First-principles data

Task: estimate the r²SCAN+rVV10 with HSE06 band edges result for an Immm CsS(011)/Imma MgB7(001) stack.
Answer: valence band lineup (CsS measured from MgB7) 0.93 eV and conduction band lineup (CsS measured from MgB7) 1.48 eV